Calculated properties

PET-OMat-S (machine-learned potential) predicts that SnSiO4 (Pmn21) (+1% biaxial strain in the (001) plane, other dimensions held) has an E_strain of 3.172 meV atom⁻¹ and an average in-plane stress (tensile positive) of 4.850 GPa.

PBEsol predicts that SnGeO4 (Cmmm) (-0.5% biaxial strain in the (001) plane) has an E_strain of 0.687 meV atom⁻¹ and an average in-plane stress (tensile positive) of -1.681 GPa.

rigid-ion Morse (force field) gives Ba2ZrTiO6 (P4/mmm) (+1% uniaxial strain along [001]) an E_strain of 1.039 meV atom⁻¹ and a uniaxial tensile stress (negative in compression) of 2.384 GPa.

PBEsol predicts that monoclinic hafnium oxide (P21/c) (+1.5% biaxial strain in (001), no Poisson relaxation) has an E_strain of 8.181 meV atom⁻¹ and an average in-plane stress (tensile positive) of 7.910 GPa.

PBE predicts that TaSbO5 (Pm) (+3.6% strain along [010], no Poisson relaxation) has an E_strain of 30.50 meV atom⁻¹ and a uniaxial tensile stress (negative in compression) of 18.87 GPa.

PBE gives Pb2HfTiO6 (Pmm2) (-2% biaxial strain in the (001) plane) an E_strain of 4.390 meV atom⁻¹ and an average in-plane stress (tensile positive) of -2.078 GPa.

PBEsol predicts that a two-dimensional structure of carbon (uniaxial strain of +1% in the sheet plane, transverse to the shortest primitive vector) has an E_strain of 2.222 meV atom⁻¹ and a uniaxial stress (tension positive) of 3.406 N/m.

PET-MAD-S 1.6 (machine-learned potential) predicts that HfZr6CN6 (Cm) (ε_biax = +1.5% in the (100) plane) has an E_strain of 7.991 meV atom⁻¹ and an average in-plane stress (tensile positive) of 6.822 GPa.